First-principles data

Crystal; Space group; System; Theory; Result
Ti3Ge; Pm-3n, no. 223; -; r²SCAN; "N(E) within ~0.2 eV of EF 1.421 states/eV per atom; shear modulus (VRH average) 59.61 GPa; E_Hill 155.5 GPa; C11 234.8 GPa; C12 81.39 GPa; C44 50.32 GPa"
Cd3Pt4Li; I4/mmm, no. 139; keeping the Cd3Pt4In lattice; r2SCAN+SOC; N(E) within ~0.2 eV of EF 0.301 states/eV per atom
ZrIn2Al; I4/mmm, no. 139; keeping the ZrIn2Ga lattice; TPSS; "N(E) within ~0.2 eV of EF 0.324 states/eV per atom; mean Fermi speed 6.598 10⁵ m/s"
ZrMoN; Pmn21, no. 31; -; BEEF-vdW; N(E) within ~0.2 eV of EF 0.584 states/eV per atom
NiCu4; I4/m, no. 87; biaxially strained by -1.2% in the (001) plane; GGA-PBEsol; "N(E) within ~0.2 eV of EF 0.425 states/eV per atom; strain energy 1.689 meV/atom; average in-plane stress (tensile positive) -2.209 GPa"
ScPt2Al; P63/mmc, no. 194; -; TM; N(E) within ~0.2 eV of EF 0.618 states/eV per atom
BaRh2GeAs; I4mm, no. 107; -; r2SCAN+SOC; N(E) within ~0.2 eV of EF 0.428 states/eV per atom
PtCo2Cu3; P-6m2, no. 187; -; PBEsol+SOC; "N(E) within ~0.2 eV of EF 0.919 states/eV per atom; maximum local spin moment 1.694 Bohr magnetons; maximum on-site orbital magnetic moment (absolute value) 0.080 Bohr magnetons"
Sn2Si2CGe3; Amm2; at 2 GPa; LDA; N(E) within ~0.2 eV of EF 0.141 states/eV per atom
YZrIr2Al; I-4m2, no. 119; -; HSEsol; N(E) within ~0.2 eV of EF 0.583 states/eV per atom
LaTiPt2Ge2; P-3m1, no. 164; keeping the LaScPt2Ge2 lattice; HSE; N(E) within ~0.2 eV of EF 0.450 states/eV per atom
Ru2Si; P-62m, no. 189; -; r²SCAN; N(E) within ~0.2 eV of EF 0.662 states/eV per atom